Computed values

| compound | symmetry | functional | result |
|---|---|---|---|
| CaBi2Se4 | R-3m | r²SCAN | bulk elastic modulus 25 GPa |
| Pt<sub>4</sub>HoB | P6/mmm | r²SCAN | heat of formation -0.84 eV/atom |